{"compound": "potassium palladium hydride K2PdH4", "space_group": "I4/mmm", "method": "HSE06", "calculated minimum direct band gap [eV]": 3.91, "calculated E_g^SOC [eV]": 3.87}
{"compound": "magnesium indium tin bromide MgIn2SnBr6", "space_group": "R3", "method": "r2SCAN+rVV10", "NN Mg–Br separation [angstrom]": 2.65, "NN Sn–Br separation [angstrom]": 2.93, "NN In–Br separation [angstrom]": 3.27}